DFT results

## SrBiFeMnO6 in R3
HSEsol results
magnetic moment: 0.80 μ_B/atom

## Co3Pd in Imm2, spins alternating (100) planes
LAK results
magnetic moment: 0.00 μ_B/atom

## FeRh2Pd in P4mm, on the lattice of FeCo2Pd
GGA-PBEsol results
magnetic moment: 0.65 μ_B/atom

## LuVHg in Fmm2, -3% (010) biaxial strain
r²SCAN results
magnetic moment: 0.00 μ_B/atom

## AgCrSSe in R3m
mBJ results
magnetic moment: 0.75 μ_B/atom

## CoAgAl2 in P4/mmm
r²SCAN results
magnetic moment: 0.16 μ_B/atom

## IrCoAl2 in P4/mmm
vdW-DF results
magnetic moment: 0.06 μ_B/atom

## MnZrO3 in R-3, under uniaxial strain of -1.6% in the [1-100] direction
GGA-PBEsol results
magnetic moment: 0.00 μ_B/atom

## AgMn2BiO4 in P4/nmm
PBE+U results
magnetic moment: 0.00 μ_B/atom

## Heusler MnCo2Ge
GGA-PBE results
magnetic moment: 1.25 μ_B/atom
experiment: saturation moment per atom 1.28 μB (L21, spontaneous magnetisation at 4.2 or 5 K)

## IrCo3 in Pm-3m
GGA-PBE results
magnetic moment: 1.31 μ_B/atom

## Heusler Ni2MnGe
GGA-PBE results
magnetic moment: 0.98 μ_B/atom

## ScBiFe2O6 in P4/mmm
GGA-PBEsol results
magnetic moment: 0.51 μ_B/atom

## NaLaMn2O6 in P4/mmm, +1.6% uniaxial strain along [110], other dimensions held
GGA-PBEsol results
remark: not the ground state
magnetic moment: 0.60 μ_B/atom

## Cu4AlVO8 in P2/m
RPBE results
magnetic moment: 0.00 μ_B/atom

## orthorhombic perovskite lanthanum orthochromite, antiferromagnetic order between adjacent (010) planes
HSE results
magnetic moment: 0.00 μ_B/atom

## CuIn2GeO6 in P-6m2, +3% (11-20) biaxial strain
DFT-LDA results
magnetic moment: 0.10 μ_B/atom

## Li2FeC2O6 in P21/c
r²SCAN results
magnetic moment: 0.00 μ_B/atom

## Fe2CoNi in Pmmm
GGA-PBEsol results
magnetic moment: 1.79 μ_B/atom

## erbium orthoniobate (ErNbO4) in I-4m2, +1.5% (001) biaxial strain
GGA-PBEsol results
magnetic moment: 0.50 μ_B/atom

## Tl4MnBiF9 in Pmc21
PBE+U results
magnetic moment: 0.33 μ_B/atom

## TaV2MoSe6 in R3
DFT-LDA results
remark: doubtful
magnetic moment: 0.22 μ_B/atom

## CdMnZnS3 in Imm2, +1.5% biaxial strain in the (001) plane, other dimensions held
GGA-PBEsol results
magnetic moment: 0.00 μ_B/atom

## Ag4Cr3FeO8 in R-3m
PBE+U results
magnetic moment: 0.25 μ_B/atom